DFT results

crystal & space group & case & theory & remark & result \\
\hline
NiPt₂Cu₅ & Pmmm & - & GGA-PBEsol & - & density of states within about 0.2 eV of the Fermi level 0.754 states/eV per atom \\
Ni₆CuGe & P6̄m2 & +2% uniaxial strain along [1-100] & N12 & - & density of states within about 0.2 eV of the Fermi level 1.261 states/eV per atom; spin polarisation near the Fermi level -35.30 %; largest spin moment on one atom 0.200 μB \\
Co3Pt2Cu2 & C2/m & - & GGA-PBEsol & - & density of states within about 0.2 eV of the Fermi level 0.936 states/eV per atom; spin polarisation near the Fermi level -60.98 %; largest spin moment on one atom 1.761 μB \\
Hf₂SnO & Fdd2 & at 2 GPa & HSE06 hybrid DFT & - & density of states within about 0.2 eV of the Fermi level 0.178 states/eV per atom \\
MgCd₃ & Pmmn & - & GGA-PBEsol & - & density of states within about 0.2 eV of the Fermi level 0.280 states/eV per atom \\
CoPdSi₂ & P2₁ & - & GGA-PBEsol & - & density of states within about 0.2 eV of the Fermi level 0.427 states/eV per atom \\
Ag3Pd5 & C2/m & C2/m order with 54% unlike pairs & GGA-PBEsol & doubtful: the average over energy may be far from the value at the Fermi level itself, and can even change the other way & density of states within about 0.2 eV of the Fermi level 0.918 states/eV per atom \\
UReB3 & P63/mmc & +2.4% biaxial strain in the (0001) plane & GGA-PBEsol & - & density of states within about 0.2 eV of the Fermi level 0.785 states/eV per atom; energy relative to the unstrained cell 25.58 meV/atom; mean in-plane stress, positive in tension 14.57 GPa \\
Ti₇FeN₂ & Fm3̄m & - & PBEsol+SOC & not the ground state & density of states within about 0.2 eV of the Fermi level 0.901 states/eV per atom; largest spin moment on one atom 2.307 μB; largest orbital moment on one atom, in size 0.059 μB \\
TiRu₃Al₅ & Imm2 & at 2.5 GPa & r2SCAN meta-GGA & - & density of states within about 0.2 eV of the Fermi level 0.395 states/eV per atom \\
niobium disulfide (NbS₂) & P6̄m2 & at 4 GPa & TM & - & density of states within about 0.2 eV of the Fermi level 0.892 states/eV per atom; mean Fermi velocity 2.587 10⁵ m/s \\
Sc4S3 & Cmmm & -4.5% biaxial strain in the (001) plane & GGA-PBEsol & - & density of states within about 0.2 eV of the Fermi level 0.426 states/eV per atom; energy relative to the unstrained cell 47.62 meV/atom; mean in-plane stress, positive in tension -9.639 GPa \\
BaCu₄P₂ & R3̄m & -2% biaxial strain in the (0001) plane & r2SCAN meta-GGA & - & density of states within about 0.2 eV of the Fermi level 0.268 states/eV per atom; mean in-plane stress, positive in tension -4.649 GPa \\
Co3Al4 & I4/mmm & +0.75% biaxial strain in the (001) plane & rVV10 & - & density of states within about 0.2 eV of the Fermi level 0.532 states/eV per atom; spin polarisation near the Fermi level -13.69 %; largest spin moment on one atom 1.081 μB; magnetocrystalline anisotropy (positive for an easy axis) -0.096 meV/atom; magnetocrystalline anisotropy per volume (positive for an easy axis) -1.196 MJ/m³; orbital moment of the most magnetic element 0.042 μB \\
CoPt₃Ni₂Si₃ & Imm2 & - & HISS & - & density of states within about 0.2 eV of the Fermi level 0.362 states/eV per atom \\
HfTiCoIn & P4mm & -1% uniaxial strain along [110] & SOGGA & - & density of states within about 0.2 eV of the Fermi level 1.149 states/eV per atom; mean Fermi velocity 2.052 10⁵ m/s; spin polarisation near the Fermi level 4.67 %; largest spin moment on one atom 0.684 μB \\
ZrRh4Ga3 & R-3m & +2% biaxial strain in the (0001) plane & r2SCAN meta-GGA & - & density of states within about 0.2 eV of the Fermi level 0.574 states/eV per atom; energy relative to the unstrained cell 10.26 meV/atom; mean in-plane stress, positive in tension 5.757 GPa \\
VIrCoGe & P4mm & - & GGA-PBEsol & - & density of states within about 0.2 eV of the Fermi level 1.356 states/eV per atom; mean Fermi velocity 1.946 10⁵ m/s \\
tetragonal rutile vanadium dioxide & - & - & OFR2 & - & density of states within about 0.2 eV of the Fermi level 0.475 states/eV per atom; spin polarisation near the Fermi level 99.91 %; largest spin moment on one atom 1.071 μB \\
Pt5AuP & P4/mmm & - & r2SCAN meta-GGA & - & density of states within about 0.2 eV of the Fermi level 0.658 states/eV per atom; shear modulus (Hill average) 54.18 GPa; Young's modulus (Hill average) 150.8 GPa; elastic constant C11 296.2 GPa; elastic constant C12 247.8 GPa; elastic constant C13 172.6 GPa \\
ScNiCuAl & P-3m1 & - & GGA-PBEsol & - & density of states within about 0.2 eV of the Fermi level 0.615 states/eV per atom; shear modulus (Hill average) 57.70 GPa; Young's modulus (Hill average) 149.7 GPa; elastic constant C11 221.1 GPa; elastic constant C12 88.77 GPa; elastic constant C13 76.48 GPa \\
Sr₂ZrPd₃Sb₄ & P4̄m2 & - & r2SCAN meta-GGA & - & density of states within about 0.2 eV of the Fermi level 0.398 states/eV per atom \\
HfTi₃CrC₅ & R3m & -0.75% biaxial strain in the (0001) plane & SCAN+rVV10 & - & density of states within about 0.2 eV of the Fermi level 0.269 states/eV per atom; energy relative to the unstrained cell 2.167 meV/atom; mean in-plane stress, positive in tension -4.367 GPa \\
Pt₃Al & Pm3̄m & +1.6% biaxial strain in the (110) plane & DFT-LDA & - & density of states within about 0.2 eV of the Fermi level 0.690 states/eV per atom; mean Fermi velocity 3.786 10⁵ m/s; energy relative to the unstrained cell 10.52 meV/atom; mean in-plane stress, positive in tension 7.051 GPa \\
Ag₂CuSbS₄ & I4̄2m & - & WC & - & density of states within about 0.2 eV of the Fermi level 0.089 states/eV per atom \\
MgLaNi₂Sn₂ & P3̄m1 & - & MVS & - & density of states within about 0.2 eV of the Fermi level 0.591 states/eV per atom \\
1T-niobium diselenide & - & +2.4% uniaxial strain along [1-100], other dimensions held & DFT-LDA & - & density of states within about 0.2 eV of the Fermi level 0.657 states/eV per atom; mean Fermi velocity 4.116 10⁵ m/s \\
Ga₂S₂Te & R3̄m & -3% biaxial strain in the (0001) plane & HSE12 & - & density of states within about 0.2 eV of the Fermi level 0.163 states/eV per atom \\
BaAl2NbO6 & I-42m & - & BLYP & - & density of states within about 0.2 eV of the Fermi level 0.591 states/eV per atom \\
LaCo₂SiN & Cmcm & - & GGA-PBEsol & - & density of states within about 0.2 eV of the Fermi level 0.989 states/eV per atom \\
YCuO3 & Pm-3m & - & WC & - & density of states within about 0.2 eV of the Fermi level 0.203 states/eV per atom \\
Rh₇Sn₃ & C2/m & at 3 GPa & r2SCAN meta-GGA & - & density of states within about 0.2 eV of the Fermi level 0.576 states/eV per atom \\